crystal & symmetry & case & theory & remark & γ$_{surf}$ [J/m²] \\
\hline
orthorhombic CoScO$_3$(001) & Pnma & NM calculation & r²SCAN & may be polar & 2.26 \\
rhombohedral lithium magnesium phosphate(10$\bar{1}$0) & R3 & - & r²SCAN & - & 1.06 \\